Simulation summary

With rev-vdW-DF2, we obtain for an ordered monolayer of the carboxylic acid C5H10O2 (R-COOH → RCOO* + ½ H2, R = butyl) on unfunctionalized NiAl(110) (molecules packed at 4.33 per nm², 1 to a cell) (remark: this kind of calculation missed its lab check; such changes were mostly too negative) a coating-induced work function change of -1.85 eV.

With r²SCAN+rVV10, we obtain for t-phase Hf0.5Zr0.5O2 (space group P42/nmc) with 6.25 cation% La and 6.25 cation% P (fully relaxed Hf14Zr14La2P2O64 supercell, one special quasi-random structure) (remark: this method missed its lab check; the polar phase is strongly distorted; a more distorted form of the stress-free polar phase is lower; the tetragonal cell is distorted, and is tetragonal only on average) a relative energy with respect to the ferroelectric Pca2_1 phase of -129.2 meV per formula unit.

With r2SCAN meta-GGA, we obtain for the Ru(0001)/bcc Ta(110) CSL heterointerface containing Mg (on the most compressed Ru site, 1 solute/0.76 nm², 6:5 surface cells, twisted by 19.5°, Ta strained by 0.2% and -1.8% in plane) (remark: not checked against measurements; an idealized interface, with no sites tried inside the Ta) a segregation energy relative to a substitutional site in bulk Ru (negative = favorable segregation) of -0.06 eV.

With HSE06 hybrid DFT, we obtain for Mg on Ga's site next to N on O's site in β-Ga2O3 (C2/m) (charge +3, spin 1/2, on the O site with 3 Ga at a mean 1.91 Å and the Ga site with 6 O at a mean 2.00 Å, about C1 symmetry, nucleus: O with 1 N at 1.34 Å and 2 Ga at 2.03 to 2.25 Å, 1.34 Å from the atom with the most spin) an isotropic ¹⁷O hyperfine constant A_iso of -14.8 MHz, a ¹⁷O anisotropic hfi parameter (A∥ − a)/2 of -26.5 MHz, a nuclear quadrupole coupling constant of ¹⁷O of -11.7 MHz, an asymmetry parameter of the electric-field-gradient (EFG) tensor of 0.59, an integrated spin magnetization in the atom's Voronoi volume of 0.139 electrons and a net s-electron spin within the atom's projector augmented-wave sphere of 0.002 electrons.

Calculations on a 5-atom Mg cluster on hydroxylated α-Al2O3(0001), with 15.3 bridging OH per nm² (lowest form found, unreacted with the surface) with rev-vdW-DF2 (remark: the same calculation in r2SCAN+rVV10 missed its lab check) yield a cluster binding energy per atom vs. separated adatoms on the surface (positive = bound) of 0.26 eV, an E/atom above the bulk metal of 0.70 eV, a mean adsorption energy per atom relative to free atoms (positive = exothermic) of 0.68 eV and an E_3 + E_2 − EN (adsorbed clusters, N the total number of atoms) of 0.91 eV.

With r2SCAN meta-GGA, we obtain for a Hf atom (bonded to 6 O at 1.94 to 2.23 Å; 2.9 Å from the defect's centre; 3.0 Å into the monoclinic HfO2(010) from the electrode's outer plane) at H on O's site (2.0 Å into the monoclinic HfO2(010) from the electrode's outer plane) in a stack of monoclinic HfO2(010) sandwiched between TiN(001) electrodes with an excess of 7.5 O atoms/nm² (remark: one small model of the interface; includes a wider rearrangement of the stack; atoms move off their sites) a net atomic charge of Hf from Bader analysis of the ground state of 2.69 e and an electron gain on the core-hole atom in bands within about 1 eV of the Fermi level of 0.15.

Calculations on the Se_O defect in tetragonal BaTiO3 (1b site, CN = 2 (Ti), d_avg = 2.05 Å) with DD-RSH-CAM (remark: the perfect host is probably unstable at 0 K) yield a r_min(Se–O), charge state q = +4 of 1.74 Å, a Se dopant offset from the lattice site at q = +4 of 0.99 Å, a r_min(Se–O), charge state q = +2 of 1.84 Å, a Se dopant offset from the lattice site at q = +2 of 0.14 Å, a r_min(Se–Ti), charge state q = 0 of 2.36 Å and a Se dopant offset from the lattice site at q = 0 of 0.11 Å.

With HISS, we obtain for nitrogen substituting for oxygen in amorphous InGaZnO4 generated with a cooling rate of 270 K/ps (oxygen position formerly bound to gallium at 1.87 and 1.92 Å, indium at 2.18 Å and zinc at 2.22 Å, Fermi level at the bottom of the conduction band, relative to half a molecule each of N2 and O2) (remark: a learned potential made the glass; not checked against measurements, and a related check on crystals missed; one site in one model; may include the glass's own relaxation) a formation energy in charge state +1 of 5.59 eV.